At the r2SCAN meta-GGA level, Cu2LaZn in No. 160 shows a mean Bader basin volume (La) of 24.8 Å³, a mean Bader basin volume (Cu) of 17.3 Å³ and a mean Bader basin volume (Zn) of 18.4 Å³. According to r²SCAN+rVV10, antifluorite Rb2Se has a gap slope with pressure of 104 meV/GPa, a calculated gap slope with log volume of -1.71 eV, a calculated least direct gap slope with log volume of -2.94 eV and a hydrostatic bulk modulus of 16.4 GPa. According to r²SCAN+rVV10, Br4InNaSn in No. 11 has a calculated least direct gap of 2.77 eV and a calculated band gap with spin-orbit coupling of 2.67 eV. According to r2SCAN meta-GGA, Pt3Pu2Si5 in No. 72 has a sizes of spin moments (with spin-orbit coupling, Pu) of 4.67 μB.